DFT results

* gaseous CoCp(C2Me2)(CO)⁻, doublet, rearranged, anion of: (2-butyne)(carbonyl)(cyclopentadienyl)cobalt: ωB97X-D3(BJ) smallest Co–C separation 1.908 Å